Relaxed structures from a DFT study of Ti(CH3CH(CH3)O)4 adsorbed on Si-terminated C54-TiSi2(111) precovered with 7.7 CH3 per nm²

They can include metastable forms and reference structures, such as a clean host or a free molecule. Learned potentials proposed many of the starting structures, and made any amorphous part.

A slab (C26H70O4Si64Ti33), relaxed in rev-vdW-DF2 with the first 40 atoms held:
197
Lattice="13.9682 0 0 -5.9337 13.0041 0 0 0 30" pbc="T T F"
Si 10.981 0.555 6
Si 1.509 2.181 6
Si 6.006 3.806 6
Si 10.502 5.432 6
Si 1.03 7.057 6
Si 5.526 8.683 6
Si -3.946 10.308 6
Si 0.551 11.934 6
Si 8.08 1.548 6.934
Si -1.392 3.174 6.934
Si 3.104 4.799 6.934
Si 7.601 6.425 6.934
Si -1.871 8.05 6.934
Si 2.625 9.676 6.934
Si 7.122 11.301 6.934
Si -2.35 12.927 6.934
Ti 13.449 0.798 7.256
Ti 3.977 2.423 7.256
Ti 8.473 4.049 7.256
Ti -0.999 5.674 7.256
Ti 3.498 7.3 7.256
Ti 7.994 8.925 7.256
Ti -1.478 10.551 7.256
Ti 3.019 12.176 7.256
Ti 6.051 0.165 8.19
Ti 10.548 1.791 8.19
Ti 1.076 3.416 8.19
Ti 5.572 5.042 8.19
Ti 10.068 6.667 8.19
Ti 0.597 8.293 8.19
Ti 5.093 9.918 8.19
Ti -4.379 11.544 8.19
Si 1.948 1.04 8.512
Si 6.445 2.666 8.512
Si 10.941 4.291 8.512
Si 1.469 5.917 8.512
Si 5.965 7.542 8.512
Si -3.506 9.168 8.512
Si 0.99 10.793 8.512
Si 5.486 12.419 8.512
Si 8.528 0.449 9.449
Si 3.542 3.66 9.412
Si 8.017 5.319 9.432
Si 3.071 8.575 9.417
Si 12.99 2.082 9.495
Si -1.423 6.969 9.507
Si 7.532 10.195 9.457
Si -1.944 11.786 9.473
Si 4.309 1.276 9.674
Si 8.825 2.915 9.659
Si 3.818 6.109 9.661
Si 8.318 7.811 9.734
Si 3.404 11.062 9.7
Si 7.857 12.647 9.72
Si -0.611 4.555 9.77
Si -1.077 9.389 9.814
Si 5.955 3.896 10.521
Si 10.442 5.515 10.53
Si 5.428 8.744 10.523
Si 1.446 2.288 10.572
Si 0.549 12.062 10.584
Si 10.946 0.598 10.704
Si -3.985 10.406 10.684
Si 0.911 7.135 10.788
Ti 6.75 1.541 10.999
Ti 6.292 6.365 11.042
Ti 1.487 9.705 11.029
Ti -3.68 12.917 11.048
Ti 1.926 4.745 11.063
Ti -3.254 7.985 11.107
Ti 11.288 3.16 11.185
Ti 5.771 11.196 11.182
Ti 3.445 7.393 11.736
Ti 8.312 4.063 11.829
Ti 13.498 0.881 11.888
Ti 3.911 2.468 11.89
Ti -1.174 5.824 11.888
Ti 2.942 12.236 11.89
Si 4.762 0.114 12.015
Si 9.143 1.735 12
Ti 7.921 8.926 12.013
Ti -1.527 10.514 12.031
Si 4.359 4.996 12.123
Si 8.223 11.449 12.211
Si 8.71 6.518 12.294
Si -0.228 3.478 12.427
Si 3.626 9.805 12.769
Si 0.236 8.458 12.875
Si 0.681 11.275 12.884
Si 10.521 4.976 13.048
Si 5.552 8.218 12.983
Si 1.736 1.903 13.108
H 11.159 2.424 13.05
Si 6.112 3.413 13.116
H 1.873 5.316 13.07
C 12.274 2.308 13.226
C 2.897 5.728 13.266
Si -1.974 7.942 13.328
H 12.387 1.205 13.467
Si -3.966 9.726 13.549
H 2.745 6.8 13.562
H -3.466 12.268 13.632
H -0.232 5.809 13.728
H -1.859 11.486 13.73
Si 5.86 11.896 13.678
H 2.498 12.979 13.834
C -2.961 11.337 13.926
C -0.173 4.709 13.956
C 8.32 7.206 14.047
C 1.515 12.495 14.093
H 6.758 0.334 14.231
H 12.385 2.744 14.225
H 3.207 5.238 14.204
H 7.878 8.223 14.159
H 10.35 0.952 14.429
H 0.819 4.598 14.414
H 7.576 6.523 14.462
C 0.939 8.054 14.634
H -0.92 4.513 14.729
H 5.612 6.397 14.657
H 9.229 7.182 14.651
H 2.029 8.065 14.703
H 7.185 10.007 14.745
C 3.319 10.087 14.682
O 5.941 2.904 14.843
C 5.359 7.462 14.774
C 10.963 0.17 14.897
O 1.979 1.795 14.908
Ti 3.979 2.306 14.901
H 2.242 10.045 14.865
C 10.491 4.586 14.951
H 0.587 7.081 14.993
H 3.662 11.06 15.038
H -2.923 11.337 15.023
H 8.486 2.189 15.064
H 10.201 3.536 15.102
H 4.309 7.51 15.095
C 6.483 10.771 15.092
H 1.674 11.993 15.054
H 0.029 0.065 15.221
C -2.007 7.55 15.218
H 7.784 4.786 15.311
H 0.556 8.813 15.336
H 3.789 9.321 15.31
H 9.742 5.216 15.447
H -1.362 6.687 15.43
H 11.744 0.657 15.505
H 11.443 4.76 15.472
C -4.288 9.523 15.479
H -3.012 7.302 15.573
H 5.994 7.901 15.559
H 5.625 10.263 15.551
H 4.395 12.624 15.61
H 9.088 10.418 15.712
H -0.692 11.245 15.744
O 4.459 0.764 15.763
H -0.633 2.488 15.835
H -1.635 8.399 15.809
H 9.127 8.66 15.859
H 6.959 11.364 15.885
C 7.938 2.092 16.015
C 6.767 3.056 16.045
O 3.546 3.717 15.994
H 1.962 5.822 16.001
H -3.344 9.603 16.034
H -4.488 12.374 16.023
C 0.676 0.144 16.108
H 7.602 1.054 16.119
C 1.284 1.524 16.161
C 7.207 4.495 16.196
H 6.353 5.175 16.296
H 0.661 3.589 16.388
H 4.445 5.499 16.446
C 0.246 2.582 16.487
C -0.619 11.721 16.733
H 8.632 2.318 16.839
H -2.628 12.467 16.849
H 2.071 1.569 16.932
H 6.096 2.776 16.871
C 3.686 4.821 16.878
H 0.414 12.073 16.875
C -1.601 12.883 16.863
C 2.379 5.603 16.991
H -5.856 12.953 17.011
H 7.85 4.608 17.082
H -0.095 2.445 17.525
H 2.561 6.562 17.499
H -0.832 10.963 17.502
H 1.633 5.043 17.575
C 4.53 0.613 18.187
H 5.107 3.849 18.233
H 5.557 1.005 18.258
H 3.831 1.455 18.282
C 4.146 4.377 18.263
H 3.394 3.712 18.716
H 4.26 5.256 18.915
H -1.568 12.931 19.031
